Calculated properties

At the DFT-PBEsol level, a (001) thin film of SrZn (approximately 12 Å thick) shows a work function of 2.80 eV.

According to DFT-r2SCAN, Ba2CaGa2P4 in C2/m has a formation energy of -1.04 eV per atom.